gaseous Fe(CO)4(OH2), name: aquatetracarbonyliron by ωB97M-V//ωB97X-D3(BJ) → Fe(3d) character of the attached electron's orbital after anion fragmentation 52 %, C(2p) character of the attached electron's orbital after anion fragmentation 25 %, O(2p) character of the attached electron's orbital after anion fragmentation 16 %, square root of the mean-square radius of the fragmented anion's excess-electron orbital 1.6 angstrom
gaseous Fe(C2H4)(CO)4, name: tetracarbonyl(ethylene)iron by ωB97M-V//ωB97X-D3(BJ) → Fe(3d) character of the attached electron's orbital after anion fragmentation 50 %, C(2p) character of the attached electron's orbital after anion fragmentation 26 %, O(2p) character of the attached electron's orbital after anion fragmentation 17 %, square root of the mean-square radius of the fragmented anion's excess-electron orbital 1.7 angstrom